orthorhombic ZnSiN2 (Pna21), (110) surface, ending in ZnN over Zn, from the bulk band edges
functional: DFT (r2SCAN)
electron affinity: 2.90 eV

SrMg2Bi2 (P-3m1), (10-11) surface, ending in Mg over Bi, from the bulk band edges
functional: r2SCAN+rVV10
electron affinity: 2.67 eV

ordered Ga0.75Al0.25P (P-43m), (2 1 0) face, top layer a half-occupied layer of GaAl, then 2 P, from the bulk band edges
functional: DFT (r2SCAN)
electron affinity: 3.61 eV

15R-ZnS (R3m), (10-14) face, top layer Zn, then S, from the bulk band edges
functional: hybrid DFT (HSE06)
electron affinity: 3.20 eV
measured: ZnS (zincblende, F-43m): electron affinity = 3.9 eV

BaCuTeF (P4/nmm), (1 0 1) face, top layer Te, then CuF, from the bulk band edges
functional: DFT (r2SCAN)
electron affinity: 2.77 eV

Ba6Bi2Te3O18 (Immm), (0 1 1) face, top layer Ba, then O and 2 O, from the bulk band edges
functional: hybrid DFT (HSE06)
electron affinity: 1.12 eV

Mg2Ga2S5 (P-3m1), (0001) face, top layer S, then Ga, from the bulk band edges
functional: r2SCAN+rVV10
electron affinity: 3.97 eV

ScAs3S6 (P21/m), (1 0 0) face, top layer As, then 2 S, from the bulk band edges
functional: hybrid DFT (HSE06)
electron affinity: 4.15 eV

ordered AlSb0.5P0.5 (I-42d), (0 0 1) face, top layer a half-occupied layer of Al, then SbP, from the bulk band edges
functional: r2SCAN+rVV10
electron affinity: 4.25 eV

BaRh2(P2O7)2 (P-1), (0 0 1) face, top layer O, then O, from the bulk band edges
functional: DFT (r2SCAN)
electron affinity: 6.03 eV

CaLaAl3O7 (P21), (1 0 -1) face, top layer O, then CaAlO, from the bulk band edges
functional: DFT (r2SCAN)
electron affinity: 1.90 eV

calcite-type InBO3, (10-14) face, top layer O, then InBO, from the bulk band edges
functional: DFT (r2SCAN)
electron affinity: 4.08 eV